Computed values

GeGaSbSe4 (I-4m2) / rev-vdW-DF2 / DOS near EF (about ±0.2 eV) 0.208 states/eV per atom
γ-ZrH (P42/mmc), at 3 GPa / LDA / DOS near EF (about ±0.2 eV) 0.513 states/eV per atom / ⟨vF⟩ 3.848 10⁵ m/s
intermetallic MnFe3 (C2/m) / r²SCAN / DOS near EF (about ±0.2 eV) 1.653 states/eV per atom / ⟨vF⟩ 2.835 10⁵ m/s
ZrNbC2 (zirconium niobium carbide) (P4/mmm) / r²SCAN / DOS near EF (about ±0.2 eV) 0.298 states/eV per atom / ⟨vF⟩ 7.087 10⁵ m/s